Relaxed structures from a DFT study of one impact of a neutral 25 eV Ar atom on Si(110), with one H on each top Si atom; incident along the normal, aimed at a point 0.1 Å from the highest Si atom, on a line that passes 0.91 Å from H 1.2 Å above the top and 0.10 Å from Si at the top

They can include metastable forms, forms that only their symmetry keeps from distorting, and reference structures, such as a clean host or a free molecule. Many lattices were held, and may come from another functional. Learned potentials proposed many of the starting structures, and made any amorphous part.

A slab after an impact (48 H and 144 Si atoms), relaxed in r2SCAN with the first 48 atoms held:
192
Lattice="11.531 10.8715 0 -11.531 10.8715 0 0 0 26" pbc="T T F"
H 0 0.874 2
H -1.922 3.203 2
H 1.922 3.203 2
H -3.844 6.309 2
H 0 6.309 2
H 3.844 6.31 2
H -5.766 8.639 2
H -1.922 8.639 2
H 1.922 8.639 2
H 5.766 8.639 2
H -7.687 11.745 2
H -3.844 11.745 2
H 0 11.745 2
H 3.844 11.745 2
H 7.687 11.745 2
H -5.766 14.075 2
H -1.922 14.075 2
H 1.922 14.075 2
H 5.765 14.075 2
H -3.844 17.181 2
H 0 17.181 2
H 3.844 17.181 2
H -1.922 19.51 2
H 1.922 19.51 2
Si 0 0 3.214
Si -1.922 4.077 3.214
Si 1.922 4.077 3.214
Si -3.844 5.436 3.214
Si 0 5.436 3.214
Si 3.844 5.436 3.214
Si -9.609 9.513 3.214
Si -5.766 9.513 3.214
Si -1.922 9.513 3.214
Si 1.922 9.513 3.214
Si 5.766 9.513 3.214
Si 9.609 9.513 3.214
Si -7.687 10.872 3.214
Si -3.844 10.872 3.214
Si 0 10.872 3.214
Si 3.844 10.872 3.214
Si 7.687 10.872 3.214
Si -5.766 14.948 3.214
Si -1.922 14.948 3.214
Si 1.922 14.948 3.214
Si 5.765 14.948 3.214
Si -3.844 16.307 3.214
Si 0 16.307 3.214
Si 3.844 16.307 3.214
Si 0.008 1.368 5.122
Si -1.919 2.718 5.127
Si 1.928 2.724 5.138
Si -3.841 6.796 5.128
Si -0.008 6.798 5.135
Si 3.845 6.811 5.078
Si -5.759 8.156 5.132
Si -1.929 8.166 5.143
Si 1.916 8.155 5.127
Si 5.774 8.153 5.127
Si -7.678 12.241 5.12
Si -3.847 12.228 5.131
Si -0.011 12.238 5.127
Si 3.842 12.23 5.128
Si 7.691 12.235 5.125
Si -1.932 13.589 5.123
Si 1.92 13.586 5.126
Si 5.766 13.586 5.127
Si -3.846 17.653 5.137
Si -0.005 17.661 5.128
Si 3.846 17.668 5.128
Si -1.928 19.017 5.122
Si 1.918 19.017 5.123
Si -5.756 13.598 5.153
Si -3.838 5.432 7.05
Si 3.859 5.451 6.962
Si -9.603 9.511 7.037
Si 1.899 9.534 7.04
Si 5.77 9.519 7.049
Si 9.62 9.52 7.031
Si -11.522 10.872 7.033
Si -7.682 10.867 7.027
Si 7.696 10.875 7.045
Si -0.01 16.286 7.039
Si 3.845 16.3 7.048
Si -1.919 4.072 7.053
Si 1.935 4.082 7.073
Si 0.002 5.434 7.061
Si -5.753 9.52 7.053
Si -1.944 9.532 7.074
Si -3.86 10.921 7.091
Si -0.021 10.888 7.055
Si 3.84 10.871 7.051
Si -5.778 14.906 7.136
Si -1.931 14.931 7.054
Si 1.922 14.94 7.051
Si 5.77 14.943 7.053
Si -3.861 16.279 7.058
Si 3.794 6.874 8.819
Si -3.833 17.692 8.943
Si -0.003 17.655 8.945
Si 1.915 18.997 8.938
Si -0.026 1.349 8.966
Si -1.935 2.71 8.975
Si 1.913 2.685 8.994
Si -3.839 6.786 8.974
Si -0.01 6.794 8.992
Si -5.756 8.146 8.968
Si -1.938 8.17 9.005
Si 1.874 8.188 8.965
Si 5.758 8.153 8.966
Si -7.725 12.181 8.968
Si -0.021 12.228 8.995
Si 3.833 12.22 8.98
Si 7.676 12.22 8.978
Si -3.954 12.313 9.02
Si -1.958 13.583 8.988
Si 1.913 13.581 8.978
Si 5.758 13.58 8.978
Si 3.851 17.657 8.971
Si -1.913 19.037 8.951
Si -5.972 13.707 9.27
Si 4.094 4.892 9.963
Si -7.743 10.751 10.838
Si 1.998 4.045 10.947
Si -1.874 4.069 10.896
Si -3.804 5.428 10.9
Si 0.065 5.428 10.919
Si -9.656 9.439 10.874
Si -5.757 9.497 10.893
Si -1.947 9.534 10.937
Si 1.931 9.485 10.925
Si 5.746 9.486 10.909
Si 9.606 9.504 10.888
Si 7.674 10.85 10.901
Si -3.873 10.92 10.917
Si -0.006 10.86 10.926
Si 3.836 10.864 10.912
Si 1.959 14.942 10.898
Si 5.8 14.938 10.901
Si -1.836 14.985 10.877
H -4.828 15.53 10.946
Si 0.069 16.326 10.884
Si 3.88 16.297 10.896
Si -3.657 16.443 10.913
Si -0.007 21.723 10.882
Si -5.965 13.623 11.851
Si 4.391 4.831 12.15
Si -7.635 12.18 12.659
Si -4.024 12.517 12.673
Si -0.011 1.338 12.799
Si 1.96 2.607 12.837
Si -1.92 2.695 12.797
Si -3.824 6.789 12.816
Si 0.014 6.783 12.831
Si -5.744 8.134 12.805
Si -1.908 8.136 12.826
Si 1.959 8.079 12.826
Si 3.823 12.238 12.817
Si 7.684 12.228 12.807
Si -0.057 12.255 12.82
Si -1.963 13.646 12.79
Si 1.892 13.578 12.814
Si 5.76 13.568 12.81
Si 0.03 17.661 12.816
Si 3.87 17.663 12.807
Si 1.943 18.993 12.812
Si -1.848 19.059 12.831
Si 5.823 8.174 12.867
Si -3.763 17.739 12.864
Si 3.926 6.83 13.296
H -7.287 11.492 13.938
H -0.011 0.468 14.016
H -1.911 3.558 14.018
H -3.831 5.911 14.027
H 0.001 5.908 14.044
H -9.578 9.03 14.001
H -5.737 9.009 14.018
H 1.942 8.978 14.024
H 5.88 9.118 14.027
H -0.058 11.403 14.049
H 3.838 11.365 14.032
H 7.7 11.364 14.027
H -4.336 11.871 13.983
H 5.769 14.439 14.026
H -1.935 14.51 14.01
H 1.909 14.454 14.026
H -3.77 16.826 14.049
H -0.008 16.771 14.018
H 3.866 16.789 14.021
H -1.792 19.962 14.022
H 2.002 3.427 14.088
H -1.9 8.984 14.058
H 3.894 6.591 14.775
